When Co5(P2O7)4 (P-1) is calculated with r²SCAN+U, the mean Bader basin volume V_Bader of Co is 9.1 Å³, the mean Bader basin volume V_Bader of P is 2.9 Å³ and the mean Bader basin volume V_Bader of O is 16.3 Å³. We ran r²SCAN+rVV10 on SbTe3 (C2/m) and found that its 450 nm reflectance is 91 %, its 550 nm reflectance is 93 %, its 633 nm reflectance is 94 % and its 650 nm reflectance is 94 %. We ran r²SCAN on Bi4Ti3O12 (C2/m) and found that its O 2p orbital occupancy per atom is 4.9 and its DOS-weighted average of E − E_VBM over occupied O 2p states is -2.98 eV. We ran r²SCAN+rVV10 on RbCuBr6 (P-1) and found that its conduction-band density-of-states effective mass is 1.3 m₀, its N_C (300 K) is 3.5e+19 cm⁻³, its spacing of the two lowest CBs is 2.10 eV, its m_h* is 1.4 m₀, its hole density-of-states effective mass is 4.3 m₀ and its VB effective density of states at 300 K is 2.3e+20 cm⁻³.